## Ni(CH3N(CH2)CH2CH2N(CH3)CH3)* → Ni* + CH3N(CH2)CH2CH2N(CH3)CH3* on NiAl(110) (mixed Al/Ni termination)
r2SCAN+rVV10//rev-vdW-DF2 results
remark: this method puts whole depositions too far uphill
reaction energy (each species adsorbed separately): 0.63 eV

## CrB-type niobium monoboride, structure optimized with r2SCAN, axes chosen so that b > a > c
HSE results
product ρλ of resistivity and mean free path (constant mean free path, along a): 19.5 ×10⁻¹⁶ Ω m²
product ρλ of resistivity and mean free path (constant mean free path, along b): 13.2 ×10⁻¹⁶ Ω m²
product ρλ of resistivity and mean free path (constant mean free path, along c): 12.8 ×10⁻¹⁶ Ω m²
product ρλ of resistivity and mean free path (constant mean free path, from the conductivity's mean over directions): 14.6 ×10⁻¹⁶ Ω m²

## subsurface interstitial N under the Al-terminated θ-CuAl2(001) surface, 1.4 N atoms/nm², most stable site up to 2.15 Å deep
r2SCAN+rVV10 on rescaled rev-vdW-DF2 geometries results
remark: the same calculation in rev-vdW-DF2 missed its lab check on pure metals
absorption energy (N taken from gaseous NH3 minus 3/2 H2, negative if exothermic): 0.37 eV
energy relative to N on the surface: 0.99 eV

## alpha-quartz silicon(IV) oxide (space group P3221), Al-on-Si substitution paired with a Mg-on-Si substitution, charge -1, atom: Al with 4 O at 1.69 to 1.88 Å, part of the defect
HSE06 ΔSCF on r2SCAN geometries results
remark: such values missed their lab check, which had only other elements
core-level Al 2p binding-energy shift (relative to Al on Si's site at charge -1): 0.99 eV

## surface reaction H2O(ads) + Cl(ads) → HCl(ads) + OH(ads) on Ir(111)
optB88-vdW//rev-vdW-DF2 results
remark: the same calculation in rev-vdW-DF2 missed its lab check
activation barrier from the separately adsorbed reactants: 1.40 eV

## isolated slab with 5 metal-atom layers built from bulk antipolar Pbca Hf0.5Zr0.5O2 in the (011) orientation, pristine surface, alternating planes of hafnium and zirconium, indexed using lattice parameters 10.0, 5.2 and 5.1 Å
r2SCAN on r2SCAN+rVV10 geometries results
remark: not checked against measurements; it may have no barrier to the lower form; only metastable
surface energy (mean of both faces): 1.83 J/m²
energy relative to the bulk monoclinic (P21/c) phase: 873.7 meV per cation
magnitude of the difference between its faces' vacuum levels: 0.57 eV

## reaction NiF2(g) → NiF(g) + F(g)
PBE0-D3(BJ)//ωB97X-D3(BJ) results
remark: not checked against measurements
bond dissociation energy at 0 K: 5.09 eV

## zinc-blende gallium monoarsenide (space group F-43m), As vacancy, total magnetic moment 0 μB for q = +3 and 1 μB for q = +2
HSE06 + one-dimensional multiphonon theory results
remark: one charge is never the lowest (negative U); depends on where the coupling is taken; such values missed their lab check badly, and real capture can be far faster
direct multiphonon capture cross-section at 300 K (hole capture at charge +2): 1.2e-18 cm²
direct multiphonon capture cross-section at 150 K (hole capture at charge +2): 2.4e-19 cm²
direct multiphonon capture cross-section at 450 K (hole capture at charge +2): 2e-18 cm²
direct multiphonon capture coefficient at 300 K (hole capture at charge +2): 1.8e-11 cm³/s
activation energy of the capture cross-section near 300 K (hole capture at charge +2): 0.04 eV

## formation of 2 O* from surface-bound O2 on the (111) facet of Rh with 1.3 Cp rings per nm² already adsorbed, lateral cell area: 1.57 nm²
RPBE//rev-vdW-DF2 results
remark: any barrier to entering the layer is left out
energy of the transition state relative to the gas-phase reactant: -0.87 eV

## amorphous ternary oxide containing indium and gallium in a mole ratio of 1 to 1, O atom (neighbours Ga at 1.81 Å (which has 3 O), Ga at 1.96 Å (5 O), In at 2.19 Å (5 O); 3.11 Å from the defect) at an O vacancy (charge +1; the missing O was bonded to 1 In and 2 Ga; nearest metals Ga at 1.8 Å, Ga at 1.9 Å, In at 2.3 Å, In at 3.5 Å and Ga at 3.6 Å)
r²SCAN results
remark: a learned potential made the glass; this form is never the stable one in HSE06
net s spin on the atom (in its PAW sphere): 0.004 electrons
net p spin on the atom (in its PAW sphere): 0.047 electrons

## amorphous InGaZnO_x (In/Ga/Zn molar ratio 5/1/3), O atom (bonded to 4 In; 3.38 Å from the defect) at an O vacancy holding one H (charge -1; as H on metal; the missing O was bonded to 1 Ga and 2 Zn; nearest metals In at 1.6 Å, In at 1.8 Å, Zn at 1.9 Å, Zn at 3.5 Å and In at 3.6 Å)
r²SCAN results
remark: such values missed their lab check; a learned potential made the glass; it may ionize in a larger cell; metals trap two of the electrons, and in HSE06 such forms are almost never as stable as charge +1
quadrupole coupling C_Q of ¹⁷O: 1.47 MHz
field-gradient asymmetry η: 0.45

## regular carbon-carbon bond close to the polar-face 4H-SiC/SiO2 interface in model 4, 1.1 Å into the 4H-SiC from interface 1, the Si face, (0001), of 4H-SiC against SiO2, at a site bonded to 1 C + 3 Si
r²SCAN results
remark: one site in one model; shallow levels aren't counted
stable charge across the gap of 4H-SiC: 0.00 e

## amorphous InGaZnO_x (In/Ga/Zn molar ratio 1/4/1), In atom (neighbours O at 2.03, 2.08, 2.11, 2.13 and 2.16 Å; nearest metal Ga at 2.85 Å; 4.74 Å from the defect) at an O vacancy holding one H (charge 0; as H on metal; the missing O was bonded to 1 In, 1 Ga and 1 Zn; nearest metals Ga at 1.7 Å, In at 1.8 Å, Zn at 2.1 Å, Ga at 3.5 Å and Zn at 3.6 Å)
r²SCAN results
remark: a learned potential made the glass; it may ionize in a larger cell; this form is never the stable one in HSE06
net s spin on the atom (in its PAW sphere): 0.003 electrons
net p spin on the atom (in its PAW sphere): 0.002 electrons
net d spin on the atom (in its PAW sphere): 0.001 electrons

## gaseous AuCl(C2H4), name: chloro(ethylene)gold
ωB97X-D3(BJ) results
zero-point energy: 1.518 eV
lowest harmonic wavenumber: 97 cm-1
highest harmonic wavenumber: 3265 cm-1

## the gas-phase dissociative ionization e⁻ + CoCl2(NH2) → CoCl2⁺ + NH2 + 2 e⁻
CCSD(T)//ωB97X-D3(BJ) results
remark: not checked against measurements
thermochemical threshold energy at 0 K: 12.04 eV

## gas-phase ion-pair formation e⁻ + Pd(allyl)(NH2) → Pd(NH2)⁻ + allyl⁺ + e⁻
PBE0-D3(BJ)//ωB97X-D3(BJ) results
remark: not checked against measurements
thermochemical threshold energy at 0 K: 9.74 eV

## amorphous InGaZnO4 with 6.9 OH per nm², F atom (bonded to Si; F-Si 1.63 Å; one of 2 alike) of intact adsorbed SiF4, coverage 0.86 per nm²
r2SCAN+rVV10 results
remark: one small patch, and a learned potential made the glass; the surface is metastable, as it has a lower form; a bond of the surface opens
height above the adsorbate-free surface's top heavy atom: 1.0 Å

## the reaction Mo(cyclo[C(CH2)CHCHCHCHCH])(PhMe)* → Mo(PhMe)* + cyclo[C(CH2)CHCHCHCHCH]* on Mo(110)
harmonic transition-state theory on rev-vdW-DF2 results
remark: this method missed its lab check on barriers; the saddle has no imaginary mode on a rigid slab; the barrier may be far too high, as the path may not begin at the reactant's lowest pose
log10 of the forward rate constant in s⁻¹ (200 °C): -2.3
log10 of the forward rate constant in s⁻¹ (300 °C): 0.5
log10 of the forward rate constant in s⁻¹ (400 °C): 2.5
log10 of the backward rate constant in s⁻¹ (300 °C, per site at unit coverages): -4.4

## the aqueous conversion of [Nb(O2)3(H2O)]⁻ (roughly capped octahedral, singlet, ligand bound by 6 O) to [Nb(HO2)(O2)2(OH)]⁻ (pentagonal pyramidal, singlet, ligand bound by 5 O, protonated at O), balanced by liquid water; ligand, in any protonation state: peroxide
LC-ωPBE-D3(BJ)/SMD//B3LYP-D4 with no outer waters results
remark: not checked against measurements
standard Gibbs energy change at 25 °C: 16.5 kJ/mol

## gas-phase reaction cyclo[C(CH3)(SiI3)CHCHCHCH] → cyclo[C(CH2)CHCHCHCH] + SiHI3
optB88-vdW//PBE0-D3(BJ) results
remark: the same calculation in ωB97M-V missed its lab check on main-group barriers
activation enthalpy at 298 K (one step): 280.3 kJ/mol

## amorphous ternary oxide containing indium and zinc in a mole ratio of 5 to 1, O atom (bonded to 2 In and 2 Zn; 2.93 Å from the defect) at an O vacancy (charge +2; the missing O was bonded to 4 In; nearest metals In at 2.1 Å, In at 2.2 Å, In at 2.4 Å, In at 2.8 Å and In at 3.6 Å)
HSE06 on r2SCAN geometries results
remark: such values missed their lab check; a learned potential made the glass
quadrupole coupling C_Q of ¹⁷O: -3.16 MHz

## aqueous-phase scission of the aluminum–oxygen bond in Al(OH)2(H2O)-OAl(OH)2(H2O) (a molecular model for Al2O3) by the H2PO4⁻ ion, 3 additional explicit H₂O, etchant at 1 mol L⁻¹, path starting with binding of the new group at the metal center
PBE0-D3(BJ)/SMD//B3LYP-D4 results
remark: this method missed its lab check; the metal has fewer neighbors than in many solids, so may react far more easily than its film; the metal may hold too few waters; ωB97M-V's barriers on metals are below measured ones; forms with a further bridge, which can be much lower, were left out
Gibbs energy barrier at 25 °C (largest rise from the reactants or any minimum reached first): 41.9 kJ/mol
log10 of the Eyring rate per bond in s⁻¹ (25 °C, 1 mol/L of etchant): 5.5

## dissociative attachment process e + IrClBr3 → Br + IrClBr2⁻ in the gas phase
PBE0-D3(BJ)//ωB97X-D3(BJ) results
remark: not checked against measurements; a ground state's spin is unsure
thermochemical threshold energy at 0 K: -1.40 eV

## amorphous In-Ga-Zn oxide (In:Ga:Zn = 4:2:3), O atom (neighbours Zn at 1.87 Å (which has 4 O), In at 2.04 Å (5 O), In at 2.12 Å (5 O)), defect-free, quenched sample 6
HSE06 ΔSCF on r2SCAN geometries results
remark: not checked against measurements; a learned potential made the glass
core-level O 1s binding-energy shift (relative to its element's mean in the defect-free film): -0.38 eV

## solid Ir(C12H21Si)(C2H4)2 (C12H21Si has SMILES Cc1c(C)c([Si](C)(C)C)[c-](C)c1C), molecular solid, P-1, 2 f.u. per primitive cell, assumed isostructural with the rhodium analogue
rev-vdW-DF2 results
remark: this method missed its lab check on differences between like compounds; this functional's sublimation energies depend on the pseudopotentials
static sublimation energy (no vibrations): 115.9 kJ/mol
sublimation enthalpy at 298 K (estimated as the static energy minus 2RT): 110.9 kJ/mol
energy to separate the crystal into unrelaxed molecules: 120.4 kJ/mol
energy change of a free molecule on relaxing from its shape in the crystal: -4.5 kJ/mol

## [Ni(C2H4N4)(H2O)5]2+ cation in aqueous media, octahedral, triplet, ligand bound by 1 ring N, protonated at ring N; ligand, in any protonation state: 3-amino-1,2,4-triazole
ωB97M-V/SMD//B3LYP-D4 with no outer waters results
Wiberg bond order from Ni to the ligand's ring N: 0.24
lowest Wiberg bond order from Ni to water: 0.15
highest Wiberg bond order from Ni to water: 0.16

## c-boron nitride, C-on-N substitution paired with an O-on-N substitution, charge 0, atom: B with 1 C at 1.52 Å, 2 N at 1.54 Å and 1 O at 1.74 Å, 1.5 Å from the defect
HSE06 ΔSCF on r2SCAN geometries results
remark: such values missed their lab check, which had only other elements
core-level B 1s binding-energy shift (relative to the perfect crystal): -0.37 eV

## gas-phase reaction CH3CH2OH + cyclo[OSiH2OSiH2] → CH3CH2OSiH2OSiH2OH, second reactant: a molecular model of a siloxane ring of two Si; surface modeled: silica
ωB97X-D3(BJ) results
H-O distance (reacting bond in the first reactant): 0.96 Å
H-O Mayer bond order (reacting bond in the first reactant): 0.98
Si-O distance (reacting bond in the second reactant): 1.68 Å
Si-O Mayer bond order (reacting bond in the second reactant): 1.06
Hirshfeld charge on the Si at the reaction site in the second reactant: 0.5 e

## beta-trisilicon tetranitride (space group P63/m), Ir-on-Si substitution, total magnetic moment 0 μB for q = -3 and 1 μB for q = -4
HSE results
remark: an unsure charge correction
mass-weighted displacement ΔQ between the charge states (-3/-4): 3.94 amu^½ Å
largest displacement of an atom between the charge states (-3/-4): 0.25 Å

## gas-phase dissociative electron attachment e⁻ + Si(OMe)3(OCH2CF3) → Si(OMe)3⁻ + OCH2CF3
ωB97M-V//ωB97X-D3(BJ) results
remark: not checked against measurements
thermochemical threshold energy at 0 K: 3.94 eV

## the gas-phase dissociative ionization e⁻ + MoO(OMe)2 → MoO(OMe) + OCH3⁺ (rearranged) + 2 e⁻
PBE0-D3(BJ)//ωB97X-D3(BJ) results
remark: not checked against measurements; a ground state's spin is unsure
thermochemical threshold energy at 0 K: 10.93 eV

## hydroxylated monoclinic ZrO2(-111) with 4.5 bridging OH nm⁻², H2O adsorbed on a full inhibitor layer of (dimethylamino)trimethylsilane (bound by SiMe3(NMe2) + H* → SiC3H9* + C2H7N; 3.0 per nm²), slab cell with a surface area of 1.33 nm²
transition-state theory on r2SCAN+rVV10 results
remark: this method missed its lab check on layers' densities and losses
Arrhenius activation energy of molecular desorption (250 °C): 0.79 eV
log10 of the prefactor of molecular desorption in s⁻¹ (250 °C): 16.6
log10 of the rate constant of molecular desorption in s⁻¹ (150 °C): 7.2
log10 of the rate constant of molecular desorption in s⁻¹ (250 °C): 9.0
log10 of the rate constant of molecular desorption in s⁻¹ (350 °C): 10.2
log10 of the rate constant of molecular desorption in s⁻¹ (450 °C): 11.1